Calculated properties

With LAK on r2SCAN geometries, we obtain for an O atom (bonded to 2 In and 2 Ga; 2.75 Å from the defect) at an O vacancy holding one H (charge +1; as H on metal; the missing O was bonded to 3 In and 1 Zn; nearest metals Zn at 2.0 Å, In at 2.0 Å, In at 2.7 Å, In at 3.1 Å and Ga at 3.3 Å) in amorphous InGaZnO4 quenched at 3 K/ps (remark: such values missed their lab check; a learned potential made the glass) a NQCC C_Q for ¹⁷O of -1.40 MHz.
Calculations on the reaction As (adatom) + P (top layer) → As (top layer) + P (adatom) (an adatom's exchange into the top layer) on clean GaP (110) (1.25 nm² cell) with HSE06-D3(BJ)//r2SCAN+rVV10 (remark: not checked against measurements) yield a ΔrE of 0.45 eV.
With ωB97X-D3(BJ), we obtain for the transition state for the gas-phase abstraction reaction RhCl(PF3)2 + SiH3 → Rh(PF3)2 + SiH3Cl (doublet path) a r(Rh–Cl) for the bond being broken of 2.38 Å, a Mayer bond order of the breaking Rh–Cl bond of 0.54, a distance between the Si and Cl atoms of the bond being made of 2.25 Å and a Mayer bond order of the forming Si-Cl bond of 0.72.
With r2SCAN on r2SCAN+rVV10 geometries, we obtain for a surface Al atom (bonded to 2 F and O, and to 2 F of the adsorbate; level with the adsorbate-free surface's top heavy atom) beside reacted MoF6 (turned into F6MoO (with O from the slab, on Al)) on amorphous Al2O3 with 7.2 F per nm² (coverage 0.90 per nm²) (remark: one small patch, and a learned potential made the glass; the surface is metastable, as it has a lower form; other products may be lower) a ground-state partial charge on Al from Bader analysis of 2.53 e and a Bader atomic charge q(Al) in the core-hole final state, hole charge counted of 3.05 e.
Calculations on an N atom (in C5H9N2, which has no bond to the surface; bonded to 3 C; one of 2 alike) of reacted 1,3-dimethylimidazol-2-ylidene (turned into C5H9N2 (with H from the slab, with no bond to the surface)) on Ru(0001)-(1×1)-H with H in all fcc hollows (coverage 0.99 per nm²) with r2SCAN ΔSCF on r2SCAN+rVV10 geometries (remark: its lab check passed, but had no case like this; other products may be lower; a charge-transfer final state, so the main line may lie higher) yield a N 1s core-level binding energy relative to EF (calibrated against one experimental peak) of 401.90 eV.
Calculations on monoclinic (P21/c) HfO2 with La on 12.5% of the cation sites and compensating vacancies on 3.12% of the O sites (clamped to the polar phase's (001) plane at -2% biaxial strain, in its own lowest orientation, one quasi-random Hf28La4O62 cell) with LDA (remark: not checked against measurements) yield a shortest pseudocubic lattice parameter of 4.948 Å, an intermediate edge length of the pseudocubic cell of 5.107 Å and a max(apc, bpc, cpc) of 5.379 Å.
With rev-vdW-DF2, we obtain for Ti(CH3CH(CH3)O)4 adsorbed on Al-terminated Al3Ti(110) precovered with 5.9 CH3 per nm² (1.87 nm² cell) (remark: an adsorbed state may be short-lived) a ΔΦ_ads of -0.17 eV and a wavenumber of the stiffest harmonic adsorbate mode of 3027 cm-1.
With DD-RSH-CAM, we obtain for a zinc atom occupying a boron lattice site in Al7 B1 N8 (Cm) (an ordered alloy) a distance between Zn and its nearest neighbor N in the +1 charge state of 1.95 Å, a displacement of Zn from the lattice site in charge state +1 of 0.29 Å, a distance between Zn and its nearest neighbor N in the 0 charge state of 2.00 Å, a displacement of Zn from the lattice site in charge state 0 of 0.26 Å, a distance between Zn and its nearest neighbor N in the -1 charge state of 2.05 Å and a displacement of Zn from the lattice site in charge state -1 of 0.06 Å.